Simulation summary

Crystal & Space group & Case & Theory & Volume per atom [Å³/atom] \\
\hline
Fr2Cd2BrCl5 & Amm2 & - & HSE & 33.7 \\
wolframite-type scandium orthoniobate & - & - & GGA-PBEsol & 11.5 \\
Na4Ag2Br5Cl & Cmmm & - & PET-OMat-S+D3(BJ) (machine-learned potential) & 24.3 \\
AgCuPS4 & I-4 & -4.5% biaxial strain in the (001) plane & HSE & 21.5 \\